vdW-DF2 run on V2Te [P4/nmm], I_Te center, 1 out of 8 finished: DOS within ~0.4 eV of EF = 0.986 states/eV per atom
r²SCAN run on Sc5As4Se [C2/m], Bi_As center (site 2 of 2), 1 out of 12 finished: DOS within ~0.4 eV of EF = 0.235 states/eV per atom
r2SCAN+SOC run on ScPd14Zn [P4/mmm], Au_Pd center (site 2 of 5), 7.14% Au-doped finished: DOS within ~0.4 eV of EF = 0.919 states/eV per atom
PBEsol run on MgRh2Ni [I-4m2], neutral Rh vacancy (site 2 of 2), 32-atom cell (remark: doubtful: the average over energy may be far from the value at the Fermi level itself, and can even change the other way) finished: DOS within ~0.4 eV of EF = 1.119 states/eV per atom